{"formula": "tetragonal BaFe2As2", "sg": "No. 139", "case": "neutral vacant barium site, 25-atom cell, from the pure elements", "xc": "PBE", "remark": "doubtful", "formation energy [eV]": 2.54}
{"formula": "monoclinic Os3Sn15O14", "sg": "No. 8", "case": "neutral interstitial copper, 32-atom cell, from the pure elements", "xc": "r2SCAN", "formation energy [eV]": 2.61}
{"formula": "Zn2SSe", "sg": "P3m1", "case": "neutral Se vacancy (site 2 of 3), 36-atom cell, from the pure elements", "xc": "PBE+D3", "remark": "doubtful: it includes the strain energy of another functional's geometry", "formation energy [eV]": 3.13}
{"formula": "VTaC2", "sg": "P4/mmm", "case": "neutral N interstitial, 32-atom cell, from the pure elements", "xc": "PBE", "remark": "doubtful: it includes the strain energy of another functional's geometry", "formation energy [eV]": 4.42}